First-principles data

r²SCAN predicts that Nb3Co2Cu (space group P-3m1, no. 164) (remark: without LO-TO splitting) has a highest-frequency Γ mode without LO–TO splitting of 256 1/cm.

r2SCAN+D3(BJ) gives Ti4N4At3Br (space group Fmm2, no. 42) (remark: without LO-TO splitting) a highest-frequency Γ mode without LO–TO splitting of 776 1/cm.

r²SCAN predicts that ordered ZrIn0.5Ga0.5 (space group P4/mmm, no. 123) (remark: without LO-TO splitting) has a highest-frequency Γ mode without LO–TO splitting of 222 1/cm.

r²SCAN gives RbAu2PS4 (space group I222, no. 23) (using the RbAu2PSe4 cell parameters) (remark: without LO-TO splitting) a highest-frequency Γ mode without LO–TO splitting of 493 1/cm.

r²SCAN gives PbCd2SeTe2 (space group Cm, no. 8) (remark: without LO-TO splitting) a highest-frequency Γ mode without LO–TO splitting of 180 1/cm.

r²SCAN gives TaTiN (space group P4/nmm, no. 129) (remark: without LO-TO splitting) a highest-frequency Γ mode without LO–TO splitting of 526 1/cm.

r²SCAN predicts that NaCuHgSnSe4 (space group I-4, no. 82) (under biaxial strain of -1.2% in the (110) plane) (remark: without LO-TO splitting) has a highest-frequency Γ mode without LO–TO splitting of 238 1/cm.

PBEsol+D3 gives ordered Mg0.75Hg0.25S (space group Cmmm, no. 65) (remark: without LO-TO splitting) a highest-frequency Γ mode without LO–TO splitting of 331 1/cm.

PET-OMat-S (machine-learned potential) gives Mo5Pt (space group Cmmm, no. 65) (remark: without LO-TO splitting) a highest-frequency Γ mode without LO–TO splitting of 228 1/cm.

r²SCAN predicts that BaFCl (space group P4/nmm, no. 129) (using the EuFCl cell parameters) (remark: without LO-TO splitting) has a highest-frequency Γ mode without LO–TO splitting of 352 1/cm.

HSE predicts that HfZnBi (space group I4/mmm, no. 139) (remark: without LO-TO splitting) has a highest-frequency Γ mode without LO–TO splitting of 176 1/cm.

PET-OMat-S (machine-learned potential) gives TaNi2 (space group Fd-3m, no. 227) (remark: without LO-TO splitting) a highest-frequency Γ mode without LO–TO splitting of 392 1/cm.

GGA-PBEsol gives CrAl4 (space group Im-3m) (remark: without LO-TO splitting) a highest-frequency Γ mode without LO–TO splitting of 423 1/cm.

HSE predicts that Ag2TiCrS4 (space group P2/m, no. 10) (using the Na2TiCrS4 cell parameters) (remark: without LO-TO splitting) has a highest-frequency Γ mode without LO–TO splitting of 322 1/cm.

HSE03 predicts that ZnLaScCd (space group F-43m) (remark: without LO-TO splitting) has a highest-frequency Γ mode without LO–TO splitting of 153 1/cm.

GGA-PBEsol predicts that LiVO3 (space group Cm) (remark: without LO-TO splitting) has a highest-frequency Γ mode without LO–TO splitting of 1004 1/cm.